Simulation summary

With EAM (force field), we obtain for FeCo₉ (space group Amm2) (-1% uniaxial strain along [010]) a mean atomic volume of 11 A^3/atom.
Calculations on AuFeSe₂ (space group R3m) with DFT (PBE) yield an a of 4.102 Å, a unit cell dimension c of 19.77 Å, a volumetric mass density of 7.102 g/cm3 and a mean nearest-neighbour distance of 2.424 Å.